When CaO<sub>6</sub>Br<sub>2</sub> in C2/c is calculated with DFT (r2SCAN), the average distance from the Ca site to its 10 nearest neighbors is 2.642 angstrom.